Simulation summary

Ni (nickel) in Fm-3m, cadmium as a solute on the (111) face, Cd adsorbed at a terrace fcc site, one atom every 7.3 Å along the step direction, unreconstructed stepped (332) surface with 11.3 Å wide terraces separated by close-packed, {111}-microfaceted B steps
functional: PBEsol
height relative to the unrelaxed terrace: 2.12 Å
shortest cadmium-nickel distance: 2.58 Å

Mo (molybdenum) in Im-3m, indium as a solute on the (110) face, (5 4 -1) vicinal slab, no reconstruction, steps ∥ [1-11], terraces 11.5 Å across, 1 In/8.1 Å of step, In-for-Mo substitution in the surface layer at mid-terrace
functional: PBEsol
height relative to the unrelaxed terrace: 0.55 Å
shortest indium-molybdenum distance: 2.86 Å

Cu (copper) in Fm-3m, adsorbed N* on the (111) facet, surface: vicinal (332) (unreconstructed), step: B (close-packed, triangular microfacet), terrace width: 11.7 Å, coverage: 1 N/7.6 Å of step, site: mid-terrace fcc hollow, coordination: 3 Cu_terrace
functional: PBEsol
height relative to the unrelaxed terrace: 1.01 Å
shortest nitrogen-copper distance: 1.82 Å